formula; functional; remark; calculated Tauc band gap [eV]; refractive index (633 nm)
melt-quenched amorphous SiNaBOx (Si:Na:B = 58:25:17); r²SCAN with HSE06's shift; a learned potential made the glass; 6.57; 1.467